Calculated properties

Calculations on Ru₂RhNiAl₄ (P4mm) with DFT-r2SCAN yield a density of 7.585 g/cm³, a mean distance to the nearest neighbour of 2.535 Å, a lattice constant a of 2.976 Å, a lattice constant c of 11.66 Å and a mean distance from the Rh site to its 14 nearest neighbours of 2.745 Å. Calculations on CTe₂ (P-3m1) with r2SCAN+rVV10 yield a density of 7.026 g/cm³, a mean distance to the nearest neighbour of 2.472 Å, a lattice constant a of 3.340 Å, a lattice constant c of 6.536 Å and a shortest distance from Te to another atom of 2.472 Å. Calculations on NaBiS₂ (P4/mmm) with DFT-PBEsol yield a density of 5.492 g/cm³ and a mean distance to the nearest neighbour of 2.749 Å. With DFT-r2SCAN, we obtain for Fe₃Co₂Pt (P-3m1) a density of 10.70 g/cm³, a mean distance to the nearest neighbour of 2.458 Å, a lattice constant a of 4.120 Å, a lattice constant c of 5.073 Å and a mean distance from the Pt site to its 8 nearest neighbours of 2.566 Å. With DFT-PBEsol, we obtain for Sc₆Cu₂ZnAg₃ (I4mm) a density of 5.976 g/cm³, a mean distance to the nearest neighbour of 2.840 Å, a lattice constant a of 4.641 Å, a lattice constant c of 20.27 Å and a mean distance from the Sc site to its first shell of neighbours of 3.012 Å. Calculations on V₂GaSi (P6₃/mmc) with DFT-r2SCAN yield a density of 5.529 g/cm³, a mean distance to the nearest neighbour of 2.422 Å, a lattice constant a of 3.317 Å, a lattice constant c of 12.59 Å and a mean distance from the V site to its 6 nearest neighbours of 2.483 Å. With rev-vdW-DF2, we obtain for WVSSe₃ (P3m1) a density of 7.196 g/cm³, a mean distance to the nearest neighbour of 2.474 Å, a lattice constant a of 3.288 Å, a lattice constant c of 12.42 Å and a mean distance from the W site to its 6 nearest neighbours of 2.500 Å. With DFT-r2SCAN, we obtain for La₄BiS₇ (P-4m2) a density of 5.641 g/cm³, a mean distance to the nearest neighbour of 2.908 Å, a lattice constant a of 4.114 Å, a lattice constant c of 17.20 Å and a mean distance from the Bi site to its 8 nearest neighbours of 3.187 Å. Calculations on Sn3Ni2 (P-3m1) with DFT-r2SCAN yield a density of 8.315 g/cm³, a mean distance to the nearest neighbour of 2.639 Å, a lattice constant a of 4.268 Å, a lattice constant c of 5.993 Å and a mean distance from the Sn site to its first shell of neighbours of 2.926 Å. With DFT-r2SCAN, we obtain for Li₂TcF₆ (P-3m1) a density of 2.693 g/cm³, a mean distance to the nearest neighbour of 1.799 Å, a lattice constant a of 5.790 Å, a lattice constant c of 4.795 Å and a mean distance from the Li site to its 3 nearest neighbours of 1.782 Å. Calculations on NiCu₆ (Fmmm) with DFT-r2SCAN yield a density of 9.230 g/cm³, a mean distance to the nearest neighbour of 2.438 Å, a lattice constant a of 2.706 Å, a lattice constant b of 4.087 Å, a lattice constant c of 28.62 Å and a mean distance from the Ni site to its 14 nearest neighbours of 2.597 Å. Calculations on SrAgCl6 (R-3m) with DFT-r2SCAN yield a density of 3.196 g/cm³, a mean distance to the nearest neighbour of 2.516 Å, a lattice constant a of 9.912 Å, a lattice constant c of 7.476 Å and a mean distance from the Sr site to its 6 nearest neighbours of 2.987 Å. Calculations on BeCP2 (I-42d) with DFT-r2SCAN yield a density of 1.787 g/cm³, a mean distance to the nearest neighbour of 1.761 Å, a lattice constant a of 9.886 Å, a lattice constant c of 6.310 Å and a mean distance from the P site to its first shell of neighbours of 1.624 Å. Calculations on Fe2ZnSn4 (R-3m) with DFT-r2SCAN (remark: not the ground state) yield a density of 7.451 g/cm³, a mean distance to the nearest neighbour of 2.640 Å, a lattice constant a of 4.360 Å, a lattice constant c of 26.47 Å and a mean distance from the Fe site to its 8 nearest neighbours of 2.703 Å. Calculations on Mg2SnSiN4 (Ama2) with DFT-HSE06 yield a density of 4.302 g/cm³, a mean distance to the nearest neighbour of 1.861 Å, a lattice constant a of 6.644 Å, a lattice constant b of 6.658 Å and a lattice constant c of 8.776 Å. With DFT-r2SCAN, we obtain for Ba₃Fe₂O₅ (Immm) a density of 6.026 g/cm³, a mean distance to the nearest neighbour of 2.209 Å, a lattice constant a of 3.870 Å, a lattice constant b of 4.049 Å, a lattice constant c of 21.23 Å and a mean distance from the Fe site to its 4 nearest neighbours of 2.000 Å.